Simulation summary

With BEEF-vdW, we obtain for hexagonal YRuAl (P6̄m2) a density of states within about 0.2 eV of the Fermi energy of 0.676 states/eV per atom and an average band velocity magnitude at EF of 4.621 10⁵ m/s.
With MS2, we obtain for orthorhombic In₂Ga₂N₃As (Pmm2) (biaxial ε∥ = +1.2%, (010) plane) a density of states within about 0.2 eV of the Fermi energy of 0.104 states/eV per atom.
With GGA-PBEsol, we obtain for hexagonal HfVP (P6̄2m) a density of states within about 0.2 eV of the Fermi energy of 0.945 states/eV per atom, a spin polarisation in the vicinity of the Fermi level of -22.87 %, a Voigt–Reuss–Hill shear modulus of 106.9 GPa, a polycrystalline Young's modulus (Hill) of 269.0 GPa, an elastic tensor component C11 of 319.5 GPa and an elastic tensor component C12 of 131.5 GPa.
Calculations on WNi6Sn (P4/mmm) with r²SCAN yield a density of states within about 0.2 eV of the Fermi energy of 0.908 states/eV per atom.
With vdW-DF-C09, we obtain for Pd5CdAs (P4/mmm) (on the lattice of Pd5InAs) a density of states within about 0.2 eV of the Fermi energy of 0.336 states/eV per atom.
With LDA, we obtain for cubic Ti₂CoPb (F4̄3m) (cell parameters taken from Ti₂CoAl) a density of states within about 0.2 eV of the Fermi energy of 0.699 states/eV per atom, an average band velocity magnitude at EF of 1.570 10⁵ m/s, a spin polarisation in the vicinity of the Fermi level of 2.92 % and a largest on-site spin moment of 1.650 μ_B.
With GGA-PBEsol, we obtain for Ag3Al (R-3m) (remark: doubtful) a density of states within about 0.2 eV of the Fermi energy of 0.252 states/eV per atom and an average band velocity magnitude at EF of 9.982 10⁵ m/s.
Calculations on CaFeMnGe2 (I-4m2) with GGA-PBEsol yield a density of states within about 0.2 eV of the Fermi energy of 0.559 states/eV per atom, a spin polarisation in the vicinity of the Fermi level of -31.69 % and a largest on-site spin moment of 2.216 μ_B.
With r2SCAN+D3(BJ), we obtain for Ti3Mo2 (I4/mmm) a density of states within about 0.2 eV of the Fermi energy of 1.486 states/eV per atom.
Calculations on tetragonal HfAu₂ (I4/mmm) with LDA yield a density of states within about 0.2 eV of the Fermi energy of 0.471 states/eV per atom and an average band velocity magnitude at EF of 2.990 10⁵ m/s.
Calculations on hexagonal TiAuZn (P6₃/mmc) with HSE yield a density of states within about 0.2 eV of the Fermi energy of 0.465 states/eV per atom.
With SCAN, we obtain for cubic MnIrCoGe (F4̄3m) (under an applied pressure of 9 GPa) a density of states within about 0.2 eV of the Fermi energy of 0.238 states/eV per atom, an average band velocity magnitude at EF of 6.097 10⁵ m/s, a spin polarisation in the vicinity of the Fermi level of 95.59 % and a largest on-site spin moment of 3.430 μ_B.